DFT (r2SCAN) gives Y/Sc co-doped ZrO$_2$ (3.12/3.12 cat.%, antipolar o-phase, Pbca) with 1.56% of its O sites vacant for charge balance (no applied stress, one SQS realization with cell contents Zr$_{30}$YScO$_{63}$) (remark: not checked against measurements) a shortest edge of the pseudocubic cell of 5.057 Å, a middle edge of the pseudocubic cell of 5.118 Å and a longest edge of the pseudocubic cell of 5.271 Å.

DFT (PBEsol) predicts that t-phase HfO$_2$ (P42/nmc) with 6.25% Al (cation-site basis) and 1.56% compensating O vacancies (O-site basis) (on a (001) polar-phase template at 0% epitaxial strain, in its own energetically favored orientation, one Hf$_{30}$Al$_2$O$_{63}$ quasirandom configuration) (remark: not checked against measurements; the tetragonal cell is distorted, and is tetragonal only on average) has a shortest edge of the pseudocubic cell of 4.998 Å, a middle edge of the pseudocubic cell of 5.051 Å and a longest edge of the pseudocubic cell of 5.219 Å.

DFT (r2SCAN) gives Ca-substituted Pbca HfO$_2$ (antipolar orthorhombic), Ca/(all cations) = 3.12%, compensating O vacancy site fraction = 1.56% (on a (001) polar-phase template at +3% epitaxial strain, in its own energetically favored orientation, one Hf$_{31}$CaO$_{63}$ quasirandom configuration) (remark: not checked against measurements) a shortest edge of the pseudocubic cell of 4.905 Å, a middle edge of the pseudocubic cell of 5.185 Å and a longest edge of the pseudocubic cell of 5.409 Å.

r²SCAN+rVV10 gives t-phase HfO$_2$ (P42/nmc) with 6.25% La (cation-site basis) and 1.56% compensating O vacancies (O-site basis) (on a (001) polar-phase template at -3% epitaxial strain, in its own energetically favored orientation, one Hf$_{30}$La$_2$O$_{63}$ quasirandom configuration) (remark: not checked against measurements; the tetragonal cell is distorted, and is tetragonal only on average) a shortest edge of the pseudocubic cell of 4.892 Å, a middle edge of the pseudocubic cell of 5.106 Å and a longest edge of the pseudocubic cell of 5.211 Å.

DFT (r2SCAN) gives polar orthorhombic (Pca21) Hf$_{0.5}$Zr$_{0.5}$O$_2$ with Si on 6.25% of the cation sites (on a (111) polar-phase template at -2% epitaxial strain, in its own energetically favored orientation, one Hf$_{15}$Zr$_{15}$Si$_2$O$_{64}$ quasirandom configuration) (remark: not checked against measurements) a shortest edge of the pseudocubic cell of 4.985 Å, a middle edge of the pseudocubic cell of 5.028 Å and a longest edge of the pseudocubic cell of 5.291 Å.

r²SCAN+rVV10 gives non-polar orthorhombic (Pbcn) HfO2 with Sc on 6.25% of the cation sites, compensating vacancies on 1.56% of the O sites and uncompensated vacancies on 1.56% of the O sites (no applied stress, one SQS realization with cell contents Hf$_{30}$Sc$_2$O$_{62}$) (remark: not checked against measurements) a shortest edge of the pseudocubic cell of 4.913 Å, a middle edge of the pseudocubic cell of 5.196 Å and a longest edge of the pseudocubic cell of 5.678 Å.

hybrid DFT (HSE06) gives monoclinic HfO$_2$, space group P21/c, doped with cobalt (6.25% of cation sites) and containing 3.12% compensating oxygen vacancies (no applied stress, one SQS realization with cell contents Hf$_{30}$Co$_2$O$_{62}$) (remark: not checked against measurements) a shortest edge of the pseudocubic cell of 5.134 Å, a middle edge of the pseudocubic cell of 5.161 Å and a longest edge of the pseudocubic cell of 5.298 Å.

DFT (r2SCAN) gives polar orthorhombic (Pca21) HfO$_2$ with Si on 6.25% of the cation sites (on a (111) polar-phase template at -2% epitaxial strain, in its own energetically favored orientation, one Hf$_{30}$Si$_2$O$_{64}$ quasirandom configuration) (remark: not checked against measurements) a shortest edge of the pseudocubic cell of 4.963 Å, a middle edge of the pseudocubic cell of 5.002 Å and a longest edge of the pseudocubic cell of 5.279 Å.